According to the RPA on formation and cohesion (on r2SCAN's orbitals), Y2Co3Al9 (space group Cmcm) has a cohesive energy by the RPA of 4.17 eV per atom.
According to the RPA on formation and cohesion (on r2SCAN's orbitals), tin(II) telluride (SnTe) (space group Pnma, orthorhombic) has a cohesive energy by the RPA of 3.06 eV per atom. Experimentally, SnTe (Fm-3m) has a cohesive energy of 568 kJ/mol (heats of formation).
At the the RPA on formation and cohesion (on r2SCAN's orbitals) level, RuTi<sub>3</sub> (space group Immm, orthorhombic) shows a cohesive energy by the RPA of 5.46 eV per atom.
At the the RPA on formation and cohesion (on r2SCAN's orbitals) level, MAX-phase niobium germanium carbide shows a cohesive energy by the RPA of 6.84 eV per atom and a formation energy by the RPA of -0.62 eV per atom.